| compound | symmetry | case | functional | remark | net spin moment [Bohr magnetons per atom] |
|---|---|---|---|---|---|
| BaMn3O4 | Cmmm | on the lattice of BaCu3O4 | GGA-PBEsol | doubtful | 1.29 |
| OsF6 | R-3 | - | rVV10 | - | 0.29 |
| Y2Co4SiGe | #38 | AFM, alternating (010) planes | r²SCAN | - | 0.00 |
| BaYb2NiO5 | Immm | -0.75% uniaxial strain along [001] | GGA-PBEsol | 4f moments left out | 0.13 |
| CrSbO4 | Cmmm | - | LDA | - | 0.47 |
| CrAlF6 | #148 | - | r²SCAN | - | 0.38 |
| eta-Mn3N2 | I4/mmm | spins ferromagnetic | GGA-PBEsol | - | 1.30 |
| InFeGaF6 | #5 | - | r²SCAN | - | 0.44 |
| MnFeIr2Co2In2 | P-4m2 | P-4m2 order with 67% unlike pairs | GGA-PBEsol | - | 1.16 |
| FeH3 | #221 | - | r²SCAN | - | 0.19 |
| cubic double perovskite Ba2CdOsO6 | - | - | LDA | - | 0.18 |
| CsNaMnH6 | F-43m | - | N12-SX | - | 0.33 |
| YMn2C2 | #139 | AFM, alternating (110) planes | TASK | - | 0.00 |
| CoPt3Fe4 | #12 | - | HSE | - | 1.99 |
| Co6AlGa | #123 | - | r²SCAN | - | 1.19 |
| Zr4CrN5 | #166 | uniaxially strained by +3.6% along [0001] | r²SCAN | - | 0.22 |